P bound to the Si vacancy in NbSi₂ (#180) (P coordinated by 5 Nb and 7 Si) was studied in r2SCAN, where its minimum P-Nb distance equals 2.58 Å, its minimum P-Si distance equals 2.59 Å and its off-centre distance of phosphorus from the closest ideal silicon site (vacated) equals 0.03 Å.